Compound, Symmetry, Case, Method, Remark, Surface energy [J/m2], lab value
PtNiAl2 (100) surface, "Pmn21, no. 31", 6.2 Å thick layer, DFT (LDA), doubtful: it includes the strain energy of another functional's geometry, 2.09, -
Ga2AlP3, P3m1, "(11-20) surface, 5.7 Å film", DFT-PBE, doubtful: it includes the strain energy of another functional's geometry, 0.88, -
NbWO4 (100) surface, "Cmmm, no. 65", 3.5 Å thick layer, PET-OMAD-S (machine-learned potential), -, 1.43, -
corundum (aluminum(III) oxide), -, "(10-11) face, 7.9 Å thick layer", r2SCAN+D3(BJ), -, 2.68, "Al2O3 (R-3c): mean surface energy 1 J/m² (from equilibrium with liquid nickel, sessile drop)"
Ti2CSi, P21/m, "(100) surface, 14.0 Å film", PET-OMAD-S (machine-learned potential), -, 1.46, -
K4HgP2 (11-20) surface, "R-3m, no. 166", 8.4 Å thick layer, DFT-PBE, doubtful: it includes the strain energy of another functional's geometry, 0.31, -
CuBi2 (101) surface, "I4/mcm, no. 140", 8.8 Å thick layer, DFT (LDA), doubtful: it includes the strain energy of another functional's geometry, 0.44, -
AgCuAl (11-20) surface, "P3m1, no. 156", 7.0 Å thick layer, EAM (force field), -, 1.28, -
Ca3SSe2 (11-20) surface, "P-6m2, no. 187", 10.2 Å thick layer, DFT-PBE, -, 0.71, -
yttrium monoaluminate (YAlO3), "Pnma, no. 62", "(100) face, 8.0 Å thick layer", DFT (LDA), doubtful: it includes the strain energy of another functional's geometry, 1.96, -
ordered Ta0.5Nb0.5As0.5P0.5 (010) surface, "Pc, no. 7", 14.5 Å thick layer, BLYP, doubtful: it includes the strain energy of another functional's geometry, 1.33, -
rock-salt cadmium(II) selenide (110) surface, -, 9.9 Å thick layer, PET-MAD-S 1.6 (machine-learned potential), -, 0.64, -
HfZrCO (11-20) surface, "R3m, no. 160", 8.1 Å thick layer, DFT-PBEsol, -, 2.86, -
ordered Hf0.5Ti0.5O2 (001) surface, "P2/c, no. 13", 10.1 Å thick layer, DFT-PBEsol, -, 1.18, -
orthorhombic PtSi, Pnma, "(010) surface, 7.2 Å film", DFT-PBE, doubtful: it includes the strain energy of another functional's geometry, 1.48, -
rock-salt HfN, Fm-3m, "(001) surface, 18.2 Å film", rev-vdW-DF2, doubtful: it includes the strain energy of another functional's geometry, 1.88, -
SrCu2O3, Pmmn, "(100) surface, 3.9 Å film", AM05, doubtful: it includes the strain energy of another functional's geometry, 1.05, -
MgCd2PAs (11-20) surface, "P3m1, no. 156", 6.3 Å thick layer, DFT-PBEsol, -, 0.72, -
Pb3SSeTe (11-20) surface, "P3m1, no. 156", 4.3 Å thick layer, DFT-PBEsol, -, 0.26, -
Au3Ag (010) surface, "C2/m, no. 12", 7.2 Å thick layer, PET-OMat-S (machine-learned potential), -, 0.89, -
delta-Al3Ni2, P-3m1, "(0001) surface, 9.8 Å film", EAM (force field), -, 1.36, -
silver subfluoride (Ag2F), "P-3m1, no. 164", "(11-20) face, 7.6 Å thick layer", PET-MAD-S 1.6 (machine-learned potential), -, 0.76, -
Mo3Ru3Co (11-20) surface, "R3m, no. 160", 5.4 Å thick layer, PET-OMat-S (machine-learned potential), -, 2.39, -
W2MoSi6 (001) surface, "C222, no. 21", 19.9 Å thick layer, DFT-PBEsol, doubtful: it includes the strain energy of another functional's geometry, 2.33, -
SrFe2O3 (100) surface, "Cmmm, no. 65", 3.8 Å thick layer, revPBE, doubtful: it includes the strain energy of another functional's geometry, 0.52, -
AlFe (110) surface, "Pm-3m, no. 221", 10.1 Å thick layer, DFT (LDA), doubtful: it includes the strain energy of another functional's geometry, 2.56, -
ZrPtSi (110) surface, "F-43m, no. 216", 8.7 Å thick layer, DFT-PBE, -, 1.95, -
Ga3PAs2 (010) surface, "Imm2, no. 44", 11.8 Å thick layer, MACE-MPA-0 (machine-learned potential), -, 0.58, -
C40 TaSi2, P6422, "(0001) surface, 6.6 Å film", r2SCAN+rVV10, doubtful: it includes the strain energy of another functional's geometry, 2.73, -
Pb2SSe, P4/mmm, "(110) surface, 12.0 Å film", TPSS, doubtful: it includes the strain energy of another functional's geometry, 0.16, -
zinc germanium dinitride (ZnGeN2), "P21/c, no. 14", "(010) face, 9.6 Å thick layer", DFT (LDA), doubtful: it includes the strain energy of another functional's geometry, 1.55, -
wurtzite ZnTe, P63mc, "(11-20) surface, 8.7 Å film", MACE-MPA-0 (machine-learned potential), -, 0.16, "ZnTe (F-43m): surface energy 0.56 J/m² ((110) face, fracture energy, fracture experiments)"